Compound & Case & Method & Remark & Result \\
\hline
amorphous In-Ga-Zn oxide (In:Ga:Zn = 4:1:1) & O atom (bonded to 1 In and 2 Zn; 3.17 Å from the defect) at interstitial H (charge -1; as H on metal; nearest metals Zn at 1.7 Å, In at 2.1 Å, Ga at 2.2 Å, In at 3.2 Å and In at 3.7 Å) & r²SCAN & such values missed their lab check; a learned potential made the glass; usually not the lowest form at this charge; includes a lasting rearrangement of the glass & ¹⁷O quadrupole coupling C_Q (eQV_zz/h) 3.58 MHz; asymmetry parameter η of the electric field gradient tensor 0.77 \\
underdense amorphous InGaZnO$_4$ of density 4.75 g/cm³ & O atom (bonded to 2 Ga and 1 Zn at 1.83 to 2.03 Å), defect-free, quenched sample 2 & LAK on r²SCAN geometries & such values missed their lab check; a learned potential made the glass & ¹⁷O quadrupole coupling C_Q (eQV_zz/h) 4.96 MHz \\
amorphous In-Ga-Zn-O (In:Ga:Zn = 5:1:3) & O atom (bonded to 2 In and 1 Zn at 1.90 to 2.14 Å), defect-free, quenched sample 4 & r²SCAN & such values missed their lab check; a learned potential made the glass & ¹⁷O quadrupole coupling C_Q (eQV_zz/h) 4.42 MHz; asymmetry parameter η of the electric field gradient tensor 0.66 \\
amorphous In-Ga-Zn-O (In:Ga:Zn = 2:1:1) & O atom (bonded to 1 In, 1 Ga and 1 Zn; 2.67 Å from the defect) at interstitial H (charge -1; as a hydroxyl; nearest metals Ga at 2.4 Å, In at 2.7 Å, In at 2.9 Å, Zn at 2.9 Å and In at 3.1 Å) & HSE06 on r²SCAN geometries & such values missed their lab check; a learned potential made the glass; the structure isn't a minimum in HSE06; it may ionize in a larger cell; metals trap two of the electrons, and in HSE06 such forms are almost never as stable as charge +1; includes a lasting rearrangement of the glass & ¹⁷O quadrupole coupling C_Q (eQV_zz/h) 5.83 MHz \\
amorphous In-Ga-Zn-O (In:Ga:Zn = 1:1:2) & O atom (bonded to 2 In and 2 Zn; 3.00 Å from the defect) at an O vacancy holding two H (charge +2; as one H on metal and a hydroxyl; the missing O was bonded to 1 In, 1 Ga and 2 Zn; nearest metals In at 2.0 Å, Zn at 2.2 Å, Zn at 2.4 Å, Ga at 2.6 Å and Zn at 3.5 Å) & LAK on r²SCAN geometries & such values missed their lab check; a learned potential made the glass; includes a lasting rearrangement of the glass & ¹⁷O quadrupole coupling C_Q (eQV_zz/h) 1.11 MHz \\
amorphous In-Ga-Zn oxide (In:Ga:Zn = 2:2:1) & O atom (bonded to 1 In, 2 Ga and 1 Zn; 2.66 Å from the defect) at interstitial H (charge +1; as a hydroxyl; nearest metals Ga at 2.4 Å, In at 2.5 Å, Ga at 2.7 Å, Ga at 2.8 Å and In at 3.2 Å) & r²SCAN & such values missed their lab check; a learned potential made the glass; the sign means little, as η is near 1 & ¹⁷O quadrupole coupling C_Q (eQV_zz/h) -3.82 MHz; asymmetry parameter η of the electric field gradient tensor 0.92 \\
amorphous In-Ga-Zn-O (In:Ga:Zn = 10:1:1) & O atom (bonded to 3 In at 2.01 to 2.10 Å), defect-free, quenched sample 2 & r²SCAN & such values missed their lab check; a learned potential made the glass & ¹⁷O quadrupole coupling C_Q (eQV_zz/h) 5.14 MHz; asymmetry parameter η of the electric field gradient tensor 0.43 \\
amorphous In-Ga-Zn oxide (In:Ga:Zn = 5:1:6) & O atom (neighbours Zn at 1.92 Å (which has 5 O), In at 2.04 Å (6 O), In at 2.09 Å (6 O); 3.72 Å from the defect) at interstitial H (charge -1; as H on metal; nearest metals Zn at 1.7 Å, Zn at 1.8 Å, In at 2.6 Å, In at 2.9 Å and Ga at 3.0 Å) & LAK on r²SCAN geometries & such values missed their lab check; a learned potential made the glass; usually not the lowest form at this charge & ¹⁷O quadrupole coupling C_Q (eQV_zz/h) 3.85 MHz; asymmetry parameter η of the electric field gradient tensor 0.53 \\